Within diffusion Monte Carlo on cohesion (with LDA's fixed nodes), SiCl4 (silicon tetrachloride) [Pbcn] is found to have a DMC cohesive energy of 3.51 eV/atom.
BeB2 (beryllium diboride) [F-43m] was studied in diffusion Monte Carlo on cohesion (with LDA's fixed nodes), where its DMC cohesive energy equals 5.08 eV/atom.